DFT results

Q: What does DFT (PBEsol) give for PtCo3Fe2 (space group Cmmm, No. 65) (-1% [001] uniaxial strain)?
A: The cell volume per atom is 11.7 Å³/atom.

Q: What does r2SCAN meta-GGA give for BeZnSTe (space group Cm) (-1.6% biaxial strain in the (001) plane)?
A: The cell volume per atom is 20.4 Å³/atom.